Calculated properties

amorphous Ga-Zn oxide (Ga:Zn = 1:1), Ga atom (with a share of the trapped electrons; neighbours O at 1.85, 1.87 and 1.93 Å; nearest metal Ga at 2.38 Å; 4.27 Å from the defect) at interstitial H (charge -1; as a hydroxyl; nearest metals Ga at 2.2 Å, Ga at 2.4 Å, Zn at 2.4 Å, Zn at 2.6 Å and Zn at 2.7 Å); HSE06 on r²SCAN geometries (remark: such values missed their lab check; a learned potential made the glass; metals trap two of the electrons, and in HSE06 such forms are almost never as stable as charge +1; includes a lasting rearrangement of the glass); quadrupole coupling C_Q of ⁷¹Ga -27.2 MHz; field-gradient asymmetry η 0.26
molybdenite (molybdenum disulfide) (P6_3/mmc, hexagonal), substitutional aluminum on the molybdenum site (Al_Mo); DD-RSH-CAM; distance from the Al atom to its nearest neighbour, S (charge 0) 2.39 Å; displacement of the Al atom from the lattice site (charge 0) 0.02 Å; distance from the Al atom to its nearest neighbour, S (charge -2) 2.37 Å; displacement of the Al atom from the lattice site (charge -2) 0.02 Å
the gas-phase dissociation MoCl(OH)⁻ → MoCl⁻ + OH; ωB97M-V//ωB97X-D3(BJ) (remark: not checked against measurements; a ground state's spin is unsure); dissociation energy at 0 K 4.35 eV
clean TiN(100) surface, recoil ejection of Ti from the surface, T = 0 K, cell area A = 0.71 nm², outward recoil ⊥ surface, Ti bound to 5 substrate N atoms, height −0.16 Å relative to the topmost atom; r²SCAN+rVV10 on r²SCAN geometries (remark: not checked against measurements; the free atom's calculated spin isn't the real one's); frozen-atom removal energy (to take neutral Ti far away with every atom frozen) 9.62 eV
bare Ru(0001), C atom (bonded to 3 H and N) of intact adsorbed MeNH2, coverage 0.99 per nm²; PBEsol ΔSCF on r²SCAN+rVV10 geometries (remark: not checked against measurements); core-level C 1s binding-energy shift (relative to C bonded to 3 H and N in gaseous MeNH2, after adding the adsorbate-free surface's work function) -0.89 eV
clean Cu(111), (cyclopentadienyl)tris(dimethylamido)hafnium adsorbed on a full inhibitor layer of butanethiol (bound by BuSH → C4H9S* + ½ H2; 6.1 per nm²), 1.48 nm² periodic slab model; r²SCAN+rVV10 (remark: not checked against measurements); molecular adsorption energy (negative if bound) -0.48 eV
unsupported (001) nanosheet of 4 cation layers taken from the Pbcn polymorph of TiO2 (isostructural with α-PbO2), indices defined for lattice constants 4.5, 5.5, 4.9 Å, nothing adsorbed; HSE06 on r²SCAN+rVV10 geometries (remark: not checked against measurements; the k-mesh can miss a band edge); ionisation energy (mean of both faces) 8.03 eV; electron affinity (mean of both faces) 3.89 eV; calculated band gap (counting any surface states) 4.14 eV
a free-standing (11-20) film of 10 cation layers cut from wurtzite (P63mc) GaN, with 1 H2O taken up on each face per 29 Å² cell; r²SCAN on r²SCAN+rVV10 geometries (remark: not checked against measurements; sensitive to the arrangement of H); magnitude of the difference between its faces' vacuum levels 0.00 eV
amorphous InGaZnO_x (In/Ga/Zn molar ratio 2/1/1), O atom (bonded to 1 In, 1 Ga and 2 Zn; to 1 In, 1 Ga and 1 Zn without the defect; 3.39 Å from the defect) at interstitial H (charge -1; as a hydroxyl; nearest metals Ga at 2.3 Å, Zn at 2.5 Å, In at 2.7 Å, In at 2.8 Å and Zn at 2.8 Å); LAK on r²SCAN geometries (remark: such values missed their lab check; a learned potential made the glass; it may ionize in a larger cell; metals trap two of the electrons, and in HSE06 such forms are almost never as stable as charge +1; includes a lasting rearrangement of the glass); quadrupole coupling C_Q of ¹⁷O 3.05 MHz
first intermediate in the aqueous cleavage of the Mo-O bond of MoO2(OH)-OMoO2OH (a cluster model of MoO3) by two HF, 3 further explicit waters, etchant at 1 mol/L, its parts already together, a path on which the metal first binds the new group; at this point: with the bond whole and a new group other than water on the metal; ωB97M-V/SMD//B3LYP-D4; Mo-O Wiberg bond order (bond to the leaving group) 0.67; intrinsic atomic orbital charge on the central Mo 1.99 e; intrinsic atomic orbital charge on the leaving O -0.80 e; Mo-F Wiberg bond order (new bond) 0.57
H* + BI* → B* + HI* on Mo(321); r²SCAN+rVV10//rev-vdW-DF2 (remark: the same calculation in rev-vdW-DF2 missed its lab check; only an estimate, as no saddle converged; the top lies below the separated reactants or products); activation barrier from the separately adsorbed reactants 0.37 eV
ordered Hf0.5Zr0.5O2 (P2_1, monoclinic), substitutional arsenic on the oxygen site (As_O), chemically ordered alloy, host site 2a with 2 Zr/1 Hf/1 O coordination, d_avg = 2.21 Å; r²SCAN with HSE06 band edges (remark: a charge may not be stable; the host's gap may be too narrow; this method missed its lab check); transition level above valence band (+1/0) 3.13 eV; transition level below conduction band (+1/0) 2.58 eV; transition level above valence band (0/-1) 3.29 eV; transition level below conduction band (0/-1) 2.42 eV
non-crystalline InGaZnO4 formed by cooling at 270 kelvin per picosecond, In atom (with a share of the trapped electrons; neighbours O at 2.14, 2.24, 2.25 and 2.48 Å; nearest metal In at 2.86 Å; 1.78 Å from the defect) at an O vacancy holding one H (charge -1; as H on metal; the missing O was bonded to 2 In and 1 Ga; nearest metals In at 1.8 Å, Ga at 2.1 Å, In at 2.4 Å, In at 3.5 Å and Ga at 3.5 Å); r2SCAN meta-GGA (remark: such values missed their lab check, which had only other elements; a learned potential made the glass; it may ionize in a larger cell; metals trap two of the electrons, and in HSE06 such forms are almost never as stable as charge +1); quadrupole coupling C_Q of ¹¹⁵In 296 MHz; field-gradient asymmetry η 0.72
La4B4Cl5 (C2/m, monoclinic), structure optimized with r2SCAN, axes chosen so that a > c > b; HSE06 + Boltzmann transport with a constant mean free path (remark: not checked against measurements); transverse orbital magnetoresistance Δρ/ρ (averaged over three axes, with field times mean free path at 100 T nm) 1.8 %; transverse orbital magnetoresistance Δρ/ρ (averaged over three axes, with field times mean free path at 1000 T nm) 52 %; longitudinal orbital magnetoresistance Δρ/ρ (averaged over three axes, with field times mean free path at 100 T nm) 1.5 %; longitudinal orbital magnetoresistance Δρ/ρ (averaged over three axes, with field times mean free path at 1000 T nm) 24 %
amorphous indium gallium zinc oxide (In:Ga:Zn = 2:3:1 in atomic ratio) with interstitial hydrogen, mean over 5 sites with 3 In around the hydroxyl's O; HSE06 hybrid DFT (remark: a learned potential made the glass; not checked against measurements); lowest single-hop barrier (charge +1, the proton moves to another O) 0.61 eV
the aqueous cleavage of the Ge-Ge bond of Ge(GeH3)F2-GeH3 (a cluster model of germanium) by OH⁻, 3 further explicit waters, etchant at 1 mol/L, associative path; PBE0-D3(BJ)/SMD//B3LYP-D4 (remark: this method missed its lab check; the change with temperature is unreliable; ωB97M-V's barriers for Ge and SiGe are far above those from measured etch rates); log10 of the Eyring rate per bond in s⁻¹ (80 °C, 1 mol/L of etchant) -1.3
reaction Cu(acac)2* → Cu(CH3C(O)CHC(CH2)O)(acac)* + H* on Al-terminated θ-CuAl2(001) precovered with 1.1 acac per nm², 1.83 nm² cell, acac: acetylacetonate; harmonic transition-state theory on r²SCAN+rVV10//rev-vdW-DF2 (remark: the same calculation in rev-vdW-DF2 missed its lab check on clean surfaces' barriers; it may split as it lands; may be too fast, as any rise to the separated fragments isn't counted); log10 of the forward rate constant in s⁻¹ (200 °C) 2.6; log10 of the forward rate constant in s⁻¹ (300 °C) 4.2; log10 of the forward rate constant in s⁻¹ (400 °C) 5.4
the reaction AlH(N(CH3)2)* → AlH* + N(CH3)2* on Al/Ir-terminated IrAl(110); rev-vdW-DF2 (remark: this method missed its lab check; a bond is so stretched that an adsorbate may be little more than its pieces; the barrier may be far too high, as the path may not begin at the reactant's lowest pose); activation barrier from the adsorbed reactant 1.15 eV
amorphous InGaZnO_x (In/Ga/Zn molar ratio 1/1/4), O atom (neighbours Zn at 1.93 Å (which has 4 O), Zn at 1.94 Å (4 O), Zn at 1.97 Å (4 O), Zn at 2.08 Å (5 O)), quenched structure 1, no defects, broadening of 1 eV, energy axis shifted so the ZnO peak matches experiment; LAK with a full core hole on r²SCAN geometries (remark: not checked against measurements; a learned potential made the glass); peak cross-section of the O K-edge absorption (1st of 4 peaks) 0.94 Mb; peak cross-section of the O K-edge absorption (2nd of 4 peaks) 0.92 Mb; peak cross-section of the O K-edge absorption (3rd of 4 peaks) 0.47 Mb; peak cross-section of the O K-edge absorption (4th of 4 peaks) 0.44 Mb
amorphous In-Ga oxide (In:Ga = 3:1), O atom (bonded to 2 In and 1 Ga at 1.82 to 2.15 Å), defect-free, quenched sample 3; r²SCAN with semicore states (remark: such values missed their lab check; a learned potential made the glass); quadrupole coupling C_Q of ¹⁷O 5.44 MHz
gas-phase abstraction TaH3Cp2 + H → TaH2Cp2 + H2; PBE0-D3(BJ)//ωB97X-D3(BJ) (remark: the same calculation in ωB97M-V missed its lab check on transition metals' reaction enthalpies; strong spin-orbit coupling is left out); reaction enthalpy at 298 K -159.9 kJ/mol
diamond cubic silicon, defect pair of a hydrogen interstitial defect and substitutional platinum (H_i–Pt_Si), total magnetization (μB): 0 for q = +1, 1 for q = 0; HSE06 hybrid DFT (remark: such values missed their lab check); emission width at 0 K (electron capture at charge +1) 0.08 eV; emission width at 0 K (hole capture at charge 0) 0.05 eV
TiBr4 on Si-terminated C54 TiSi2(111) with 8.8 preadsorbed Si atoms per nm², periodic surface cell of 1.36 square nanometres; rev-vdW-DF2; shortest bond from adsorbate Ti to surface Si 2.83 Å; longest Ti-Br bond length within the adsorbate 2.40 Å
isolated neutral Zr–Ag atom pair, state: lowest found, energy reference: free atoms; scalar-relativistic Hartree-Fock (remark: not checked against measurements); interaction energy (0.7 Å apart) 935.1 eV; interaction energy (0.8 Å apart) 555.3 eV; interaction energy (0.9 Å apart) 332.3 eV; interaction energy (1 Å apart) 204.6 eV; interaction energy (1.1 Å apart) 129.7 eV; interaction energy (1.2 Å apart) 84.20 eV
reaction SiI2N(C(CH3)(NCH3))(CH3)* → SiIN(C(CH3)(NCH3))(CH3)* + I* on Sc/Si-terminated ScSi(010) (axes c < a < b); rev-vdW-DF2 (remark: the program warned about an electronic state; the saddle is mainly another motion than the bond's breaking); Si-I distance in the transition state (breaking bond) 2.79 Å; magnitude of the transition state's imaginary frequency (rigid slab) 28 cm-1; net Bader charge on the adsorbate in the transition state -1.90 e; zero-point correction to the forward barrier 0.00 eV
hexafluorobutadiene adsorbed on bare Rh(111), intact molecule, surface coverage 1.01 nm^-2; r²SCAN+rVV10; net Bader charge on the adsorbate -0.75 e; work function change on adsorption 0.80 eV
near-interfacial nitrogen vacancy in the Si2N2O/Si(001) system, interface 2, depth 2.6 Å into a-Si2N2O, 3 silicon neighbors; HISS (remark: one site in one model; the defect moves or rebonds away from this site; a lower state of another sort isn't counted; the same calculation in HSE06 missed its lab check); transition level above valence band of Si (+1/0) 1.09 eV
amorphous WO3 with an OH density of 4.1 nm⁻², as a model of native W oxide, reaction O-H* + MoCp2H2 → O-MoH(C5H5)2* + H2 (MoCp2H2 = bis(cyclopentadienyl)dihydridomolybdenum), 1.46 nm² periodic slab model; rev-vdW-DF2//r²SCAN+rVV10 (remark: r2SCAN+rVV10 missed its lab check on barriers; from a constrained structure, not a true saddle; its electronic state is in doubt; one patch of a glass that a learned potential made); activation barrier (from the adsorbed state) 2.46 eV; transition-state energy (relative to the separated reactants) 1.24 eV
adsorption of H2O on GaAs(100)-(2×2) with As–As dimers, each bonded to one H, intact molecule, surface coverage 0.78 nm^-2; r²SCAN+rVV10; deformation energy of the surface 0.01 eV; deformation energy of the adsorbate 0.01 eV; interaction energy of the deformed adsorbate and surface -0.38 eV; nonlocal dispersion term of the adsorption energy -0.11 eV; zero-point energy change on adsorption 0.04 eV; highest harmonic wavenumber of the adsorbate 3841 cm-1
gaseous GaH(OtBu), name: (tert-butoxo)hydridogallium; r²SCAN-D4//ωB97X-D3(BJ) (remark: not checked against measurements); vertical ionization energy 7.75 eV; adiabatic ionization energy 6.78 eV; vertical electron affinity 0.91 eV; adiabatic electron affinity 1.41 eV; anion vertical detachment energy 1.90 eV
cubic CsHgCl3 (Pm-3m, cubic), r2SCAN-relaxed structure; PBEsol + Boltzmann transport with a constant mean free path (remark: not checked against measurements; without dispersion, so weakly bound layers or chains may lie too far apart; its Fermi surface is small, so slight doping could change this greatly; it has a gap, or nearly one, in some functional, so may be no metal); transverse orbital magnetoresistance Δρ/ρ (averaged over three axes, with field times mean free path at 100 T nm) 3.1 %; transverse orbital magnetoresistance Δρ/ρ (averaged over three axes, with field times mean free path at 1000 T nm) 81 %; longitudinal orbital magnetoresistance Δρ/ρ (averaged over three axes, with field times mean free path at 100 T nm) 0.19 %; longitudinal orbital magnetoresistance Δρ/ρ (averaged over three axes, with field times mean free path at 1000 T nm) 0.80 %
one F atom replacing one O atom in amorphous In-Ga-Zn oxide (In:Ga:Zn atomic ratio 3:2:1), in place of an O atom that was bonded to two Ga (1.85, 1.97 Å) and two In (2.25, 2.63 Å); HSE06 hybrid DFT (remark: a learned potential made the glass; not checked against measurements; one site in one model); transition level below conduction band (+1/-1) -0.62 eV